Calculated properties

[PET-OMat-S (machine-learned potential)] In2AsSb in Pmn21, No. 31: formation enthalpy = -0.16 eV atom⁻¹
[PBEsol] FeAlO3 in R32, No. 155: formation enthalpy = -2.14 eV atom⁻¹
[LDA] SnGeBi4Te8 in C2/m, No. 12 (remark: doubtful: it includes the strain energy of another functional's geometry): formation enthalpy = -0.14 eV atom⁻¹
[LDA] ZrSSe in P3m1, No. 156: formation enthalpy = -1.52 eV atom⁻¹
[PBE] Ag8SeS3 in Pm-3m, No. 221: formation enthalpy = 0.00 eV atom⁻¹
[r2SCAN] Sn2TiMo2S10 in P-3m1, No. 164 (remark: doubtful: it includes the strain energy of another functional's geometry): formation enthalpy = -0.71 eV atom⁻¹
[PBEsol] Sn2SSe in R-3m, R-3m order with 38% unlike pairs: formation enthalpy = -0.45 eV atom⁻¹
[PBE] RhPtCu2Al8 in C222, No. 21: formation enthalpy = -0.44 eV atom⁻¹
[SevenNet-l3i5 (machine-learned potential)] LaAgO3 in R-3c, started as R3c: formation enthalpy = -1.67 eV atom⁻¹
[r2SCAN] TaNbSb2 in Imm2 (remark: doubtful: it includes the strain energy of another functional's geometry): formation enthalpy = -0.09 eV atom⁻¹
[PET-OMAD-S (machine-learned potential)] Ta3AlC2 in P63/mmc, No. 194: formation enthalpy = -0.62 eV atom⁻¹
[r2SCAN] MgZnBr4, 2D sheet: formation enthalpy = -1.45 eV atom⁻¹
[PBEsol] NaZnSb in P4/nmm, No. 129: formation enthalpy = -0.28 eV atom⁻¹
[AM05] CoNiC2 in P4/mmm, No. 123: formation enthalpy = 1.22 eV atom⁻¹
[PET-OMat-S (machine-learned potential)] WReS2Te2 in P-6m2, No. 187 (remark: doubtful: it includes the strain energy of another functional's geometry): formation enthalpy = -0.11 eV atom⁻¹
[SCAN] KInHf2O6 in P4/mmm, No. 123 (remark: doubtful: it includes the strain energy of another functional's geometry): formation enthalpy = -2.80 eV atom⁻¹